First-principles data

Sc₂HfPt₂ (P3̄m1, trigonal) / r2SCAN meta-GGA / formation energy per atom: -1.1 eV atom⁻¹
Co₆In₂CN (Fm3̄m, cubic) / DFT-LDA (remark: doubtful) / formation energy per atom: -0.2 eV atom⁻¹
BaZnAg₂Ga (I4mm, tetragonal) / PET-OMAD-S (machine-learned potential) / formation energy per atom: -0.2 eV atom⁻¹
Zn4SSeTe2 (I-42m) / r2SCAN meta-GGA / formation energy per atom: -0.7 eV atom⁻¹
Au₃Si (Pmmm, orthorhombic) / r2SCAN meta-GGA / formation energy per atom: 0.2 eV atom⁻¹
TiZr₂ (I4/mmm, tetragonal) / r2SCAN+SOC / formation energy per atom: 0.1 eV atom⁻¹
BeCdSn₂As₄ (I4̄, tetragonal) / PBEsol+D3(BJ) (remark: doubtful: it includes the strain energy of another functional's geometry) / formation energy per atom: -0.1 eV atom⁻¹
AlIn₅As₆ (P3̄1m, trigonal) / DFT (PBEsol) / formation energy per atom: 0.0 eV atom⁻¹
Ba₂SrMn₂O₈ (R3̄m, rhombohedral) / r2SCAN meta-GGA / formation energy per atom: -2.5 eV atom⁻¹
Sc₆Se₅S (P6̄2m, hexagonal) / r2SCAN-L / formation energy per atom: -1.7 eV atom⁻¹
Ba₂CoSn (R3m, rhombohedral) / r2SCAN meta-GGA / formation energy per atom: -0.2 eV atom⁻¹
ZrPb₂S₃Se₃ (P3m1, trigonal) / r2SCAN+D3(BJ) / formation energy per atom: -0.7 eV atom⁻¹